Simulation summary

We ran r²SCAN+rVV10 on monoclinic SbH3C2O4F6 (Cc, no. 9) and found that its electron mass (at 3° from the normal to the bc plane) is 8.9 m_e.
When orthorhombic Ca2IrO4 (Pbca, no. 61) is calculated with r2SCAN, the electron mass (along a) is 7.4 m_e, the electron mass (along b) is 8.9 m_e and the electron mass (along c) is 22 m_e.
When tetragonal Al2Se3 (I4_1md, no. 109) is calculated with r²SCAN+rVV10, the electron mass (in the ab plane) is 0.32 m_e and the electron mass (along c) is 0.45 m_e.
We ran r²SCAN+rVV10 on triclinic C12H14N2O2S2 (P-1, no. 2) and found that its electron mass (at 6° from [111]) is 5.4 m_e and its electron mass (at 5° from [1−10]) is 37 m_e.
We ran r2SCAN on triclinic MgMo3S4 (P-1, no. 2) and found that its electron mass (at 12° from c) is 0.71 m_e, its electron mass (at 15° from [1−10]) is 0.79 m_e and its electron mass (at 23° from [110]) is 1.8 m_e.
We ran r²SCAN+rVV10 on trigonal AgInP2Se6 (P-31c, no. 163) and found that its electron mass (in the ab plane) is 0.19 m_e and its electron mass (along c) is 0.32 m_e.
We ran r2SCAN on rhombohedral Ba3Bi2O8 (R-3m, no. 166) and found that its electron mass (in the ab plane) is 0.45 m_e and its electron mass (along c) is 0.33 m_e.
We ran r2SCAN on orthorhombic Ni3Rb2S4 (Fmmm, no. 69) and found that its electron mass (along a) is 0.83 m_e, its electron mass (along c) is 1.7 m_e and its electron mass (along b) is 2.1 m_e.
We ran r2SCAN on rhombohedral HgO6Se2Sr (R-3, no. 148) and found that its electron mass (in the ab plane) is 1.4 m_e and its electron mass (along c) is 3.9 m_e.
When monoclinic Cs3S6Sr2U (C2/m, no. 12) is calculated with r²SCAN+rVV10, the electron mass (at 11° from [10−1]) is 3.8 m_e, the electron mass (along b) is 8.3 m_e and the electron mass (at 4° from [101]) is 9.7 m_e.
We ran r2SCAN on orthorhombic Cd2F5Na (Cmcm, no. 63) and found that its electron mass (along a) is 0.54 m_e, its electron mass (along c) is 0.54 m_e and its electron mass (along b) is 0.56 m_e.
When triclinic Na3O12Pu4 (P-1, no. 2) is calculated with r2SCAN, the electron mass (at 7° from [011]) is 3.6 m_e, the electron mass (at 19° from [110]) is 14 m_e and the electron mass (at 18° from [101]) is 20 m_e.